* Sn3O4 [P21/c], Sb dopant on a Sn site: the study of a defect (r2SCAN+rVV10, against HSE06's band edges) E_f(defect) at E_F = (E_V + E_C)/2 for the most favorable chemical potentials 0.70 eV
* ordered Sn0.125Ge0.875Te [R3m], Ag dopant on a Sn site: the study of a defect (r2SCAN+rVV10, against HSE06's band edges) E_f(defect) at E_F = (E_V + E_C)/2 for the most favorable chemical potentials -0.35 eV
* MgBeSe2 [I-42d], Ag on Mg's site: the study of a defect (r2SCAN, against HSE06's band edges, with one trapped carrier's self-interaction removed) E_f(defect) at E_F = (E_V + E_C)/2 for the most favorable chemical potentials -0.10 eV
* MgC20N2F28 [P-1], B on C's site: the study of a defect (r2SCAN+rVV10, against HSE06's band edges) E_f(defect) at E_F = (E_V + E_C)/2 for the most favorable chemical potentials 3.69 eV